{"formula": "β-silicon nitride", "case": "complex of oxygen in an interstitial position and oxygen in an interstitial position, 0 charge state, on the nitrogen site with 3 silicon neighbors between 1.73 and 1.74 Å", "xc": "DFT-r2SCAN", "⟨q_Bader⟩ over 2 N atoms at 2.9 Å from the defect centre [e]": -2.27, "⟨q_Bader⟩ over 2 N atoms at 3.1 Å from the defect centre [e]": -2.30, "q_Bader(Si) for one atom 3.2 Å from the defect center [e]": 3.08, "q_Bader(N) for one atom 3.3 Å from the defect center [e]": -2.29, "q_Bader(N) for one atom 3.5 Å from the defect center [e]": -2.32, "q_Bader(N) for one atom 3.6 Å from the defect center [e]": -2.30}
{"formula": "gallium nitride", "case": "complex of aluminum replacing gallium and hydrogen in an interstitial position, charge +1, atom: N with 1 H at 1.01 Å, 1 Al at 1.90 Å and 2 Ga at 1.96 to 1.97 Å, 1.0 Å from the defect", "xc": "DFT-r2SCAN", "net Bader charge on N in the ground state [e]": -1.59, "Bader charge difference Δq of N (defective minus pristine crystal) [e]": 0.02}
{"formula": "a-InGaZnO4 with OH coverage of 6.9 nm⁻²", "case": "N atom (in C10H31N5Ta; bonded to H, 2 C and Ta; donating an H bond to O) of reacted Ta(NMe2)5 (turned into C10H31N5Ta (with H from the slab, on Ga and O)), areal coverage of 0.86 per square nanometer", "xc": "r²SCAN on r²SCAN+rVV10 geometries", "remark": "one small patch, and a learned potential made the glass; the surface is metastable, as it has a lower form; other products may be lower", "net Bader charge of the nitrogen atom in the ground state [e]": -1.25, "Bader charge on core-ionised N, counting the hole's positive charge [e]": -1.21, "Bader electrons gained by the adsorbate upon core-hole creation (overestimates the charge transfer)": 0.14}
{"formula": "aluminum nitride", "case": "complex of a nitrogen self-interstitial and a nitrogen self-interstitial, in the q = +2 charge state", "xc": "DFT-r2SCAN", "⟨q_Bader⟩ over 2 N atoms at 0.6 Å from the defect centre [e]": -0.41, "q_Bader(N) for one atom 1.7 Å from the defect center [e]": -1.36, "q_Bader(N) for one atom 1.8 Å from the defect center [e]": -1.30, "q_Bader(Al) for one atom 2.0 Å from the defect center [e]": 2.38, "q_Bader(Al) for one atom 2.3 Å from the defect center [e]": 2.39, "⟨q_Bader⟩ over 2 Al atoms at 2.7 Å from the defect centre [e]": 2.40}
{"formula": "uncovered (110) face of molybdenum", "case": "N atom (in C4H12N2Sn; bonded to 2 C and Sn) of reacted Sn(NMe2)4 (split into C4H12N2Sn (on Mo) and 2 × C2H6N (on Mo)), areal coverage of 0.89 per square nanometer", "xc": "r²SCAN on r²SCAN+rVV10 geometries", "remark": "other products may be lower; the hole is probably overscreened in this small cell; a charge-transfer final state, so the main line may lie higher", "Bader charge on core-ionised N, counting the hole's positive charge [e]": -1.18, "Bader electrons gained by the adsorbate upon core-hole creation (overestimates the charge transfer)": 0.81}
{"formula": "a-SiO2 with OH coverage of 4.1 nm⁻²", "case": "N atom (in C4H12NSi; bonded to 2 C and Si; accepting an H bond from O) of the adsorbed product of the step O-H* + SiH2(NEt2)2 → O-SiH2(NEt2)* + HNEt2, areal coverage of 0.69 per square nanometer", "xc": "r²SCAN on r²SCAN+rVV10 geometries", "remark": "one small patch, and a learned potential made the glass; the surface is metastable, as it has a lower form; the product may have lower forms", "net Bader charge of the nitrogen atom in the ground state [e]": -1.52, "Bader charge on core-ionised N, counting the hole's positive charge [e]": -1.32, "Bader electrons gained by the adsorbate upon core-hole creation (overestimates the charge transfer)": 0.14}
{"formula": "cubic purple plague", "sg": "Fm-3m, no. 225", "case": "nitrogen in an interstitial position, ground-state configuration, N adjacent to 4 Al and 1 Au", "xc": "DFT-r2SCAN", "Bader charge on N [e]": -2.25, "QTAIM atomic basin volume of N [Å3]": 15.7}
{"formula": "amorphous Al2O3 between Mo(110) electrodes with 6.2 more O per nm²", "case": "added N atom (bonded to 1 Al at 1.87 Å and 3 Mo at 2.01 to 2.11 Å; 1.3 Å outside the electrode's outer plane) at interstitial N (1.3 Å outside the electrode's outer plane) in a stack", "xc": "DFT-r2SCAN", "remark": "one small model of the interface; the stack has a lower, rebuilt form; includes a wider rearrangement of the stack", "ground-state net Bader charge on the nitrogen atom [e]": -1.57}
{"formula": "gaseous imidazole", "case": "N atom (bonded to H and 2 C), single molecule in vacuum", "xc": "r²SCAN on r²SCAN+rVV10 geometries", "net Bader charge of the nitrogen atom in the ground state [e]": -1.36, "Bader charge on core-ionised N, counting the hole's positive charge [e]": -1.23}
{"formula": "cubic silicon", "sg": "Fd-3m, no. 227", "case": "(111) cleavage through a layer of substitutional N on Si sites, 1.95 N atoms/nm² (1 per 4 primitive surface cells), charge-neutral supercell, cleaved between atomic layers 2.36 Å apart, N on the relaxed cleavage surface", "xc": "DFT-r2SCAN", "Bader charge on N [e]": -2.21, "minimum N-Si distance [angstrom]": 1.718, "vertical position of N with respect to the outermost host atom (positive outward) [angstrom]": -0.74, "N magnetic moment [μ_B]": 0.01}
{"formula": "hydroxylated monoclinic HfO2(-111) surface (2.3 terminal OH/nm², 2.3 bridging OH/nm²)", "case": "N atom (in C6H18N3Zr; bonded to 2 C and Zr) of the adsorbed product of the step O-H* + Zr(NMe2)4 → O-Zr(NMe2)3* + HNMe2, areal coverage of 0.76 per square nanometer", "xc": "r²SCAN on r²SCAN+rVV10 geometries", "remark": "the product may have lower forms", "net Bader charge of the nitrogen atom in the ground state [e]": -1.30, "Bader charge on core-ionised N, counting the hole's positive charge [e]": -1.21, "Bader electrons gained by the adsorbate upon core-hole creation (overestimates the charge transfer)": 0.21}
{"formula": "c-boron nitride", "case": "carbon replacing nitrogen, charge -1, atom: N with 4 B at 1.54 to 1.59 Å, 2.6 Å from the defect", "xc": "DFT-r2SCAN", "net Bader charge on N in the ground state [e]": -2.20, "Bader charge difference Δq of N (defective minus pristine crystal) [e]": -0.01}
{"formula": "monoclinic HZO", "sg": "Pc, no. 7", "case": "nitrogen replacing oxygen, polar orthorhombic phase, Hf and Zr in alternate (001) planes, charge +1, on the O site with 2 Hf at 2.04 to 2.13 Å and 1 Zr at 2.17 Å, atom: N with 1 O at 1.54 Å, 2 Hf at 2.15 to 2.20 Å and 2 Zr at 2.29 to 2.91 Å, part of the defect", "xc": "DFT-r2SCAN", "net Bader charge on N in the ground state [e]": -0.98}
{"formula": "TiN(111)/o-Hf0.5Zr0.5O2/TiN(111) capacitor with 5.6 excess O atoms/nm²", "case": "N atom (bonded to 5 Ti at 2.00 to 2.15 Å; 2.1 Å from the defect's centre; 1.1 Å into the electrode from the electrode's outer plane that the polarization points towards) (the higher in binding energy of 2 such) at a Ti vacancy (in the electrode's outer plane that the polarization points towards) in a stack", "xc": "DFT-r2SCAN", "remark": "one small model of the interface; the oxide has a head-to-head domain wall", "ground-state net Bader charge on the nitrogen atom [e]": -1.72}
{"formula": "4H-silicon carbide", "case": "complex of phosphorus replacing silicon and nitrogen in an interstitial position, 4H polytype, charge 0, on the Si site with 4 C at 1.89 to 1.90 Å, atom: N with 1 C at 1.42 Å, 1 P at 1.57 Å and 1 Si at 1.98 Å, part of the defect", "xc": "DFT-r2SCAN", "net Bader charge on N in the ground state [e]": -1.90}
{"formula": "uncovered (0001) face of ruthenium", "case": "N atom (bonded to 2 C and Hf) of intact adsorbed Hf(NEtMe)4, areal coverage of 0.63 per square nanometer", "xc": "r²SCAN on r²SCAN+rVV10 geometries", "remark": "the hole is probably overscreened in this small cell; a charge-transfer final state, so the main line may lie higher", "Bader charge on core-ionised N, counting the hole's positive charge [e]": -1.20, "Bader electrons gained by the adsorbate upon core-hole creation (overestimates the charge transfer)": 0.66}
{"formula": "a-Al2O3 with OH coverage of 7.2 nm⁻²", "case": "N atom (bonded to 2 C and Si, and to Al of the surface) of intact adsorbed trimethyl(pyrrolidino)silane, areal coverage of 0.90 per square nanometer", "xc": "r²SCAN on r²SCAN+rVV10 geometries", "remark": "one small patch, and a learned potential made the glass; the surface is metastable, as it has a lower form; a bond of the surface opens", "net Bader charge of the nitrogen atom in the ground state [e]": -1.51, "Bader charge on core-ionised N, counting the hole's positive charge [e]": -1.31, "Bader electrons gained by the adsorbate upon core-hole creation (overestimates the charge transfer)": 0.11}
{"formula": "clean NiAl(110)", "case": "N atom (bonded to 2 H and C, and to Al of the surface) of intact adsorbed MeNH2, areal coverage of 1.08 per square nanometer", "xc": "r²SCAN on r²SCAN+rVV10 geometries", "net Bader charge of the nitrogen atom in the ground state [e]": -1.36, "Bader charge on core-ionised N, counting the hole's positive charge [e]": -1.39, "Bader electrons gained by the adsorbate upon core-hole creation (overestimates the charge transfer)": 0.38}
{"formula": "gaseous tetrakis(isocyanato)silane (Si(NCO)4)", "case": "N atom (bonded to C and Si; one of 4 alike), single molecule in vacuum", "xc": "r²SCAN on r²SCAN+rVV10 geometries", "net Bader charge of the nitrogen atom in the ground state [e]": -1.71, "Bader charge on core-ionised N, counting the hole's positive charge [e]": -1.32}
{"formula": "clean (110) face of TiO2 in the rutile structure", "case": "N atom (in C2H6N; bonded to 2 C, and to Ti of the surface) of the adsorbed product of the step Hf(NMe2)4 → Hf(NMe2)3* + NMe2*, areal coverage of 0.87 per square nanometer", "xc": "r²SCAN on r²SCAN+rVV10 geometries", "remark": "the product may have lower forms", "net Bader charge of the nitrogen atom in the ground state [e]": -1.20, "Bader charge on core-ionised N, counting the hole's positive charge [e]": -1.18, "Bader electrons gained by the adsorbate upon core-hole creation (overestimates the charge transfer)": 0.42}
{"formula": "bare TiN(100)", "case": "surface N atom (bonded to 5 Ti, and to Mo of the adsorbate; level with the adsorbate-free surface's top heavy atom) beside the adsorbed product of the step MoCl5 → MoCl4* + Cl*, coverage 0.86 per nm²", "xc": "r²SCAN on r²SCAN+rVV10 geometries", "remark": "the product may have lower forms", "net Bader charge of the nitrogen atom in the ground state [e]": -1.72, "Bader charge on core-ionised N, counting the hole's positive charge [e]": -1.46}
{"formula": "uncovered (111) face of copper", "case": "N atom (bonded to 2 C, and to Cu of the surface) of intact adsorbed pyridine, areal coverage of 1.14 per square nanometer", "xc": "r²SCAN on r²SCAN+rVV10 geometries", "net Bader charge of the nitrogen atom in the ground state [e]": -1.31, "Bader charge on core-ionised N, counting the hole's positive charge [e]": -1.24, "Bader electrons gained by the adsorbate upon core-hole creation (overestimates the charge transfer)": 0.88}
{"formula": "bare Ir(111)", "case": "N atom (bonded to 2 C and Ta; N-C 1.45 Å, N-Ta 2.08 Å) of intact adsorbed Ta(NMe2)5, coverage 0.98 per nm²", "xc": "r²SCAN on r²SCAN+rVV10 geometries", "remark": "partly dissociated, with a bond stretched by over 18%", "net Bader charge of the nitrogen atom in the ground state [e]": -1.23}
{"formula": "tetragonal copper dialuminide", "sg": "I4/mcm, no. 140", "case": "N–N interstitial–interstitial complex, structure: θ phase, supercell: 96 sites, pair distance: 2.69 Å, shared host neighbors: 2, Al neighbors of each N: 4", "xc": "DFT-r2SCAN", "remark": "leaves out electrons at density maxima between the atoms", "Bader charge on N [e]": -2.36}
{"formula": "cubic Y2O3", "sg": "Ia-3", "case": "N on O's site next to a vacancy of O, charge -1, atom: N with 4 Y at 2.22 to 2.31 Å, part of the defect", "xc": "DFT-r2SCAN", "remark": "leaves out electrons in basins with no nucleus", "net Bader charge on N in the ground state [e]": -1.90}
{"formula": "gaseous aniline", "case": "N atom (bonded to 2 H and C), single molecule in vacuum", "xc": "r²SCAN on r²SCAN+rVV10 geometries", "net Bader charge of the nitrogen atom in the ground state [e]": -1.25, "Bader charge on core-ionised N, counting the hole's positive charge [e]": -1.22}
{"formula": "gaseous tetrakis(diethylamido)titanium (Ti(NEt2)4)", "case": "N atom (bonded to 2 C and Ti; one of 4 alike), single molecule in vacuum", "xc": "r²SCAN on r²SCAN+rVV10 geometries", "net Bader charge of the nitrogen atom in the ground state [e]": -1.26, "Bader charge on core-ionised N, counting the hole's positive charge [e]": -1.19, "difference between the highest and lowest initial-state N 1s shifts of like atoms [eV]": 0.10}
{"formula": "clean NiSi(010) (Pnma setting, b the shortest axis)", "case": "N atom (bonded to O and Co, and to Si and Ni of the surface) of intact adsorbed Co(CO)3(NO), areal coverage of 0.89 per square nanometer", "xc": "r²SCAN on r²SCAN+rVV10 geometries", "remark": "the thin slab distorts; the surface is metastable, as it has a lower form; partly dissociated, with a bond stretched by over 18%; a bond of the surface opens", "net Bader charge of the nitrogen atom in the ground state [e]": -0.94, "Bader charge on core-ionised N, counting the hole's positive charge [e]": -0.90, "Bader electrons gained by the adsorbate upon core-hole creation (overestimates the charge transfer)": 0.80}